With TM, we obtain for the Pd-Cu-Sn compound Pd2Cu7Sn3 (P3m1) (remark: doubtful: it includes the strain energy of another functional's geometry) a formation energy of -0.2 eV per atom.
Calculations on lanthanum manganese oxide (La2MnO4) (I4/mmm) with PBEsol yield a formation energy of -2.9 eV per atom.
With PBEsol, we obtain for Rb2PbF2I4 (I4/mmm) a formation energy of -1.4 eV per atom.
Calculations on KGa6 (Pm-3m) with LAK (remark: doubtful: it includes the strain energy of another functional's geometry) yield a formation energy of -0.1 eV per atom.
Calculations on K2CuAgHf2S6 (Amm2) with SevenNet-0 (machine-learned potential) yield a formation energy of -1.2 eV per atom.
With MS-PBEl, we obtain for SrMg2Cd2 (I4/mmm) a formation energy of -0.2 eV per atom.
With PBEsol, we obtain for LiNi5 (R32) a formation energy of 0.0 eV per atom.
With OFR2, we obtain for the Sc-Pt-Au compound Sc3PtAu2 (P4/mmm) (remark: doubtful: it includes the strain energy of another functional's geometry) a formation energy of -1.0 eV per atom.
With SevenNet-l3i5 (machine-learned potential), we obtain for the Ti-Fe-Co compound TiFe5Co3 (Imm2) a formation energy of -0.2 eV per atom.
With PBEsol, we obtain for Co4Ni3Pd (P-6m2) a formation energy of 0.0 eV per atom.
Calculations on Ca3Ta2O3Se4 (P63) with HSE06 yield a formation energy of -2.1 eV per atom.
Calculations on ordered In0.6Al0.4As0.8Sb0.2 (R3m) with r2SCAN+D3(BJ) (remark: doubtful: it includes the strain energy of another functional's geometry) yield a formation energy of -0.4 eV per atom.
Calculations on TiW3C2N2 (P3m1) with r²SCAN yield a formation energy of -0.4 eV per atom.
Calculations on Li5PS (P4/mmm) with r²SCAN yield a formation energy of -1.1 eV per atom.
With WC, we obtain for MgZnSe2 (P4/mmm) a formation energy of -0.9 eV per atom.
Calculations on titanium niobium carbide (TiNb3C3) (R3m) with PET-MAD-S 1.6 (machine-learned potential) yield a formation energy of -0.7 eV per atom.